DFT results

[transition-state theory on ωB97M-V//PBE0-D3(BJ)] the gas-phase reaction AlCl2(NMe2) → AlHCl2 + MeN=CH2 (remark: not checked against measurements; the saddle lies below the separated products): log10(k∞/s⁻¹) at 200 °C = -5.0, log10(k∞/s⁻¹) at 300 °C = -1.8, log10(k∞/s⁻¹) at 400 °C = 0.5
[ωB97M-V//ωB97X-D3(BJ)] gaseous Hf(NCO)⁺, cation of: (isocyanato)hafnium (remark: spin-contaminated): 2S+1 (ground state) = 1
[harmonic transition-state theory on optB88-vdW//rev-vdW-DF2] reaction Al(acac)(CH3)* → Al(CH3)* + acac* on Ru(10-15), acac: acetylacetonate (remark: the same calculation in rev-vdW-DF2 missed its lab check on barriers; the saddle is mainly another motion than the bond's breaking): log10 of the forward rate constant in s⁻¹ at 200 °C = 4.1, log10 of the forward rate constant in s⁻¹ at 300 °C = 6.0, log10 of the forward rate constant in s⁻¹ at 400 °C = 7.3, log10 of the reverse rate constant in s⁻¹ at 300 °C, per site at unit coverages = 4.6
[PBE0-D3(BJ) on r²SCAN+rVV10 geometries] amorphous hydrogenated silicon carbonitride (a-SiCN:H) containing 39 at.% hydrogen (Si36N22C28H54 model), one Ne atom (remark: not checked against measurements; the glass is a bond-switching model): activation energy for permeation, from the gas phase to the top of the easiest path through the glass (median of 5 cells) = 0.16 eV, median diffusion barrier over 5 cells (highest point on the lowest-barrier path through the glass, relative to the lowest-energy site) = 0.23 eV
[HSE06] V_O defect in the interface region of a-SiO2 on a-InGaZnO4, 3.3 Å from interface 1 in a-InGaZnO4, coordinated by 1 Ga, 1 In and 2 Zn (remark: one site in one model): total spin magnetization in charge state 0 = 0.00 μ_B, min. Ga-In distance across vacancy (charge state 0) = 2.74 Å
[HSE06] 2H-AlN, interstitial hydrogen (remark: the host's gap may be too narrow): (+/-) level relative to the valence band maximum = 3.22 eV, (+/-) level's depth below the conduction band minimum = 2.37 eV
[transition-state theory with Eckart tunneling on ωB97M-V//ωB97X-D3(BJ)] the gas-phase addition Mo((CH3)3CN)2(N(CH3)2)2 + H2O → Mo((CH3)3CNH)((CH3)3CN)(N(CH3)2)2(OH) (remark: not checked against measurements; may be far slower at low pressure): log10 of the high-pressure-limit rate constant (cm³ molecule⁻¹ s⁻¹) at 100 °C = -21.7, log10 of the high-pressure-limit rate constant (cm³ molecule⁻¹ s⁻¹) at 200 °C = -20.3, log10 of the high-pressure-limit rate constant (cm³ molecule⁻¹ s⁻¹) at 300 °C = -19.3, log10 of the high-pressure-limit rate constant (cm³ molecule⁻¹ s⁻¹) at 400 °C = -18.5
[scalar-relativistic LDA] isolated neutral Ni–W atom pair, lowest-energy electronic solution found, head-on encounter, energy as E_CM (remark: not checked against measurements; lacks spin-orbit coupling, which matters here): minimum approach distance at an energy of 1 eV = 1.611 Å, minimum approach distance at an energy of 3 eV = 1.555 Å, minimum approach distance at an energy of 10 eV = 1.433 Å, minimum approach distance at an energy of 30 eV = 1.267 Å, minimum approach distance at an energy of 100 eV = 1.052 Å
[r²SCAN+rVV10] clean W(110) surface, reaction Mo(NtBu)2(NMe2)2 → Mo(NtBu)(NMe2)2* + NtBu* (Mo(NtBu)2(NMe2)2 = bis(tert-butylimido)bis(dimethylamido)molybdenum) at a full inhibitor layer of pyridine (bound by pyridine → C5H4N* + ½ H2; 4.7 per nm²), less one molecule per cell,, surface cell area 1.48 nm² (remark: not checked against measurements; from a constrained structure, not a true saddle; the inhibitors move aside, over an unknown barrier): ΔE‡ relative to the separated reactants = 3.95 eV, barrier height measured from the adsorbed state = 5.18 eV, transition-state energy difference between the inhibited and uninhibited surfaces (inhibited − uninhibited, each at its best site) = 9.13 eV
[harmonic transition-state theory on RPBE//rev-vdW-DF2] the reaction CCNH* → CCN* + H* on Ni/Si-terminated NiSi(111): log10 of the forward rate constant in s⁻¹ at 200 °C = 0.2, log10 of the forward rate constant in s⁻¹ at 300 °C = 2.5, log10 of the forward rate constant in s⁻¹ at 400 °C = 4.2, log10 of the reverse rate constant in s⁻¹ at 300 °C, per site at unit coverages = 0.1
[LAK on r²SCAN geometries] amorphous In-Ga oxide (In:Ga = 1:1), O atom (bonded to 3 In and 1 Ga at 1.91 to 2.44 Å), defect-free, quenched sample 1 (remark: such values missed their lab check; a learned potential made the glass): ¹⁷O NMR quadrupolar coupling parameter C_Q = -1.92 MHz
[PBE0-D3(BJ)//ωB97X-D3(BJ)] the gas-phase ion-pair formation e⁻ + i-C4H10 → iBu⁺ (rearranged) + H⁻ + e⁻, parent molecule: isobutane (remark: not checked against measurements): 0 K thermochemical threshold energy = 10.01 eV
[r²SCAN+rVV10//rev-vdW-DF2] the reaction BH2I* → BHI* + H* on Mo(321) (remark: not checked against measurements): reaction energy relative to isolated adsorbed species, without coadsorbate interactions = 0.05 eV
[PBE0-D3(BJ)] gas-phase reaction AuMe3(CO) → AuMe3 + CO (remark: this method missed its lab check): BDE at 298 K = 108.8 kJ mol⁻¹, reaction entropy at 298 K and 1 bar = 160 J/(mol K)
[optB88-vdW//rev-vdW-DF2] dmap adsorbed on Ni-terminated δ-Ni2Si(100) (axes b < a < c), dmap: 1-dimethylamino-2-propoxide (remark: the same calculation in rev-vdW-DF2 missed its lab check): formation energy ΔE_f with respect to gaseous CH4, H2O, NH3 and H2 = 2.46 eV
[r²SCAN+rVV10//rev-vdW-DF2] Ir2Si (Pnma): ΔE_f = -0.5 eV per atom
[HSE06] wurtzite ZnO with yttrium substituted on 8.33% of cation sites and a compensating cation-vacancy concentration of 4.17% of cation sites, fully relaxed Zn42Y4O48 supercell, one special quasi-random structure (remark: not checked against measurements; functionals disagree widely): electromechanical coupling factor kt² = 0.0 %
[r²SCAN+rVV10] Ca-substituted perovskite BaTiO3 (3 Ca on Ba sites per 8 formula units), one quasi-random cell, stress-free, space group Pmm2 (remark: not checked against measurements): maximum O displacement from the ideal position = 0.12 Å
[ωB97M(2)//PBE0-D3(BJ)] the gas-phase reaction Ge(NEtMe)4 → GeH(NEtMe)3 + MeN=CHMe (remark: not checked against measurements): ΔrH(298 K) = 103.1 kJ mol⁻¹
[scalar-relativistic r²SCAN] isolated neutral Ti–Hg atom pair, best candidate found for the electronic ground state: E_HOMO at R = 0.7 Å = -3.98 eV, E_HOMO at R = 0.8 Å = -3.32 eV, E_HOMO at R = 0.9 Å = -2.93 eV, E_HOMO at R = 1 Å = -3.03 eV, E_HOMO at R = 1.1 Å = -3.32 eV, E_HOMO at R = 1.2 Å = -3.58 eV
[PBE0-D3(BJ)//ωB97X-D3(BJ)] gas-phase dissociative ionization e⁻ + Sb(vinyl) → Sb⁺ + C2H3 + 2 e⁻ (remark: not checked against measurements; an atom's spin-orbit lowering may be too small): 0 K thermochemical threshold energy = 11.25 eV
[PBEsol] Zr-doped anatase TiO2 (2 Zr replacing Ti per 8 f.u.), one unstressed quasirandom P-1 supercell, prototype anatase axes ordered a ≤ b, constant-strain values for one domain at 0 K (remark: the same calculation in r2SCAN+rVV10 missed its lab check): isotropic average of the static dielectric tensor = 55.5, static dielectric constant ε_0 in the a direction = 85.4, b-axis static dielectric constant = 54.1, static dielectric constant along c = 27.1
[harmonic transition-state theory on optB88-vdW//rev-vdW-DF2] splitting of Ti(HCl)(NH2)Cl3* into Ti(NH2)Cl3* + HCl* on the mixed nitrogen/titanium-terminated TiN(100) surface (remark: the same calculation in rev-vdW-DF2 missed its lab check on barriers; freeing the products takes more than this barrier; only an estimate, as no saddle converged; a reactant or product has no intact minimum): log10 of the forward rate constant in s⁻¹ at 200 °C = 11.2, log10 of the forward rate constant in s⁻¹ at 300 °C = 11.3, log10 of the forward rate constant in s⁻¹ at 400 °C = 11.4
[PBEsol + Boltzmann transport with electron-phonon scattering] bcc Li (remark: the same calculation in r2SCAN missed its lab check on Hall coefficients for a constant mean free path): ordinary R_H (295 K, B → 0) = -1.39 ×10⁻¹⁰ m³/C, μ_Hall (T = 295 K, e-ph scattering only) = 13 cm2/V·s